Calculated properties

[r²SCAN+rVV10] Cs2Rb5O2Br3 [No. 139]: conduction-band effective mass = 0.39 m_0
[DFT (r2SCAN)] Dy9Sb5O5 [No. 85], 121Sb Mössbauer resonance: ⟨δ⟩ relative to InSb = 1.70 mm/s
[DFT (r2SCAN)] HfNbGe [I4/mmm]: D(E_F) = 0.45 per eV per atom
[DFT (r2SCAN)] Y5CSe4 [I4/m]: reflectivity (450 nm) = 24 %, reflectivity (550 nm) = 13 %, reflectivity (633 nm) = 15 %, reflectivity (650 nm) = 18 %
[DFT (r2SCAN)] LiPd2AgH2 [Cmmm]: V_zz(Li) = 0.11 ×10²¹ V/m², EFG asymmetry parameter η at the Li site = 0.98, magnitude of the Li quadrupole coupling constant = 0.106 MHz, highest-frequency Li NQR line = 0.061 MHz, V_zz(Pd) = 8.73 ×10²¹ V/m², EFG asymmetry parameter η at the Pd site = 0.09
[DFT (r2SCAN)] SrAu2 [Imma]: V_zz(Sr) = -0.65 ×10²¹ V/m², EFG asymmetry parameter η at the Sr site = 0.67, magnitude of the Sr quadrupole coupling constant = 4.82 MHz, highest-frequency Sr NQR line = 0.774 MHz
[hybrid DFT (HSE06)] Rb2AgLuI6 [No. 225]: calculated lowest direct bandgap = 3.33 eV, calculated E_gap with SO coupling = 2.96 eV, calculated direct band gap with SOC = 3.09 eV
[hybrid DFT (HSE06)] Ag3VS4 [No. 215]: calculated lowest direct bandgap = 1.97 eV, calculated E_gap with SO coupling = 1.71 eV
[r²SCAN+rVV10 shifted to the HSE06 gap] TlCuRuCl6 [P21]: n_a(589 nm) = 0.43, refractive index n_b at 589 nm = 0.93, RI (λ = 589 nm, ⊥ ab plane) = 1.66
[DFT (r2SCAN)] Mo3Rh5 [No. 38]: wavelength of the reflectance dip = 560 nm, reflectance at the dip = 66 %
[r²SCAN+rVV10] FrLiZnTe2 [I-4m2]: energy above the convex hull = 0.0 meV per atom, density ρ = 5.80 g/cm³, ΔE_f with SOC = -1.019 eV atom⁻¹
[hybrid DFT (HSE06)] Na2CaMnCl6 [No. 146]: calculated bandgap energy = 5.8 eV